Computed values

Crystal & Symmetry & Case & Functional & Calculated band gap [eV] \\
\hline
Zn2CdHgS4 & P-42m & on the lattice of Zn2CdHgSe4 & HSE06@PBE & 1.42 \\